Simulation summary

compound; space group; case; method; result
ZrWC2; P-6m2; +1.2% biaxial strain in the (0001) plane; SevenNet-l3i5 (machine-learned potential); average volume per atom 12.3 A^3/atom
Cd5MgSe3Te3; P3m1, No. 156; -; PET-OMAD-S (machine-learned potential); "Hill shear modulus 13.23 GPa; isotropic Young's modulus in the Voigt–Reuss–Hill (VRH) scheme 36.06 GPa; C11 65.80 GPa; C12 34.95 GPa; C13 30.44 GPa; C33 70.42 GPa"
MoSe2; -; isolated sheet; LDA; E_vac − E_VBM 5.57 eV
Al2RhLi; Fm-3m, No. 225; +1% biaxial strain in the (001) plane; PBE; theoretical band gap 0.00 eV